[r²SCAN] amorphous InGaZnO4 of low density (4.75 g/cm³), Ga atom (bonded to 4 O; 3.70 Å from the defect) at interstitial H (charge -1; as a hydroxyl; nearest metals Zn at 2.5 Å, Zn at 2.5 Å, Zn at 3.2 Å, Ga at 3.6 Å and In at 3.6 Å) (remark: not checked against measurements; a learned potential made the glass; metals trap two of the electrons, and in HSE06 such forms are almost never as stable as charge +1; without the cell's charged background, about 0.2 eV higher per unit of positive charge; with the core hole its sign may differ): Ga 1s BE shift (initial state only) vs. mean Ga BE of the defect-free film = -0.01 eV, initial-state Ga 1s core-level shift (CLS) from the same atom's binding energy in the pristine structure = -0.15 eV
[r2SCAN-D4//rev-vdW-DF2] gaseous Cu3(C5HF6N2)3 in the saturated vapor over solid Cu3(C5HF6N2)3 (C5HF6N2 has SMILES FC(F)(F)c1cc(C(F)(F)F)[n-]n1), molecular crystal, space group P-1, Z = 2 in the primitive cell (remark: the same calculation in rev-vdW-DF2 missed its lab check on differences between like compounds; melting and decomposition are ignored; this method overstates metal-organics' vapor pressures, on average over tenfold; a very soft mode may overstate the entropy and pressure): mole fraction in the saturated vapor at a total pressure of 1 Torr = 1